Calculated properties

Calculations on Tl substituting for In in Mg6InSn (P4/mmm) (1 in 8) with r²SCAN yield an energy of substitution of 0.26 eV.